We ran PBE on a neutral Ga-on-In antisite defect (site 1 of 4) in In5Ga3N8 (P-4) (pure-element reservoirs, 32-atom supercell) and found that its defect formation energy is -1.05 eV. We ran HSE06@PBE on the (010) surface of GeSnO4 (Cmmm) (13.1-Å-thick slab) and found that its calculated band gap is 2.51 eV. When VMnCrAlO6 (R3) is calculated with PBE+U, the largest on-site spin moment is 4.450 Bohr magnetons. We ran r2SCAN+rVV10 on a neutral Ti-site vacancy in rutile titania (24-atom supercell) and found that its calculated widest band gap in the vicinity of the Fermi level is 1.373 eV and its calculated HOMO-LUMO gap is 0.428 eV. In experiments on undoped TiO2 (rutile, P42/mnm), the band gap is 3.05 eV (298 K). We ran SevenNet-0+D3(BJ) (machine-learned potential) on a two-dimensional crystal of tolbachite (cupric chloride) (C2/m) (2 layers thick) and found that its cleavage energy E_cl is 0.21 J m⁻². We ran r2SCAN+rVV10 on neutral H at an interstitial site in boron nitride (BN) (P-6m2) (supercell of 36 atoms, under boron-rich conditions) (remark: doubtful: it includes the strain energy of another functional's geometry) and found that its defect formation energy is 3.60 eV. When the (11-20) surface of ZnTlGaO4 (R3m) (8.5 Å film) is calculated with PBE+D3(BJ), the calculated E_g^dir is 0.643 eV. We ran r2SCAN on the (100) surface of costibite cobalt antimony sulfide (Pmn21) (8.9-Å-thick slab) and found that its DOS near E_F (about ±0.2 eV) is 0.522 states/eV per atom. When a Ga atom occupying a Si lattice site (site 1 of 5) in GeSi5C5Sn (P3m1) (1-in-15 replacement) is calculated with PBEsol, the DOS near E_F (about ±0.4 eV) is 0.105 states/eV per atom. We ran r2SCAN on a Zr atom occupying a Hf lattice site in HfTi2NbN4 (C2/m) (25% Zr-doped) and found that its mean dopant-site bond length (CN = 6) is 2.238 Å. When SnGeSe2 (Pmn21) is calculated with r2SCAN+rVV10, the calculated widest band gap in the vicinity of the Fermi level is 0.804 eV and the calculated HOMO-LUMO gap is 0.804 eV. When Bi4Sb4S6Te5Se (Pm) is calculated with SevenNet-0+D3(BJ) (machine-learned potential), the cell volume per atom is 27.5 A^3/atom. When Ga3AlSbPAs2 (Pm) is calculated with PBEsol, the Voigt–Reuss–Hill shear modulus is 40.51 GPa, the aggregate Young's modulus Y (VRH) is 101.5 GPa, the max. Γ phonon freq. (computed cell) is 397.2 cm^-1 and the formation energy referenced to the Pm phases of Ga3AlP2As2 and Ga3AlSb2As2 is 13.21 meV atom⁻¹. We ran r2SCAN on a Bi atom occupying a Si lattice site in MoSi (P213) (12.5% Bi-doped) and found that its DOS near E_F (about ±0.4 eV) is 0.568 states/eV per atom. We ran r2SCAN on an As atom occupying a Se lattice site in chalcopyrite silver gallium diselenide (1-in-16 replacement) (remark: doubtful: it includes the strain energy of another functional's geometry) and found that its energy of substitution is 1.46 eV. When the (11-20) surface of WZ indium(III) arsenide (4.4-Å-thick slab) is calculated with PBE, the surface energy per unit area is 0.34 J m⁻². In experiments on InAs (F-43m), the surface energy is 0.43 J/m² (single crystal, (110) face, indentation). We ran PBE on a sheet of InGaSe2 (C2/m) (4 layers) and found that its electron affinity (EA) is 4.40 eV. When cubic double perovskite strontium aluminum tantalate is calculated with PBE, the length of lattice vector a is 7.860 Å. Experiment gives Sr2AlTaO6 (Fm-3m) a = 7.791 Å (double perovskite). We ran r2SCAN on LuAu2In (Fm-3m) and found that its DOS near E_F (about ±0.4 eV) is 0.343 states/eV per atom. We ran LDA on Hf4ZrSc3Si4Ge4 (Cm) (remark: doubtful: it includes the strain energy of another functional's geometry) and found that its formation energy from the elements is -0.87 eV atom⁻¹. We ran PET-OMat-S (machine-learned potential) on the (001) surface of monoclinic Cr3Te4 (12.3-Å-thick slab) and found that its surface energy per unit area is 0.77 J m⁻². We ran rigid-ion Morse (force field) on Ti3GeO8 (P3m1) (remark: doubtful: the cell and its end members may not have kept one structure) and found that its formation energy referenced to the P63/mmc phases of TiO2 and GeO2 is 2.399 meV atom⁻¹. When the (10-10) surface of 6H-zinc(II) sulfide (7.7-Å-thick slab) is calculated with PBEsol, the electron affinity (EA) is 4.14 eV. In experiments on ZnS (cubic, F-43m), the electron affinity is 3.9 eV (298 K). When Bi4Sb4S6Te3Se3 (Pm) is calculated with HSE03, the calculated band gap is 0.47 eV.